We ran optB88-vdW//rev-vdW-DF2 on the dissociation of adsorbed CH3CH2I into adsorbed C2H5 and I on O-precovered Ru(0001) (9.8 O atoms per nm²) (A = 1.02 nm²) (remark: the same calculation in rev-vdW-DF2 missed its lab check on clean surfaces' barriers; a structure isn't fully relaxed; any barrier to entering the layer is left out) and found that its energy of the transition state relative to the gas-phase reactant is -0.58 eV.

We ran RPBE//rev-vdW-DF2 on CO* → C* + O* on F-precovered Mo(110) (10.7 F atoms/nm²) (A = 1.12 nm²) (remark: the layer has a lower arrangement that the search missed; any barrier to entering the layer is left out) and found that its energy of the transition state relative to the gas-phase reactant is 0.52 eV.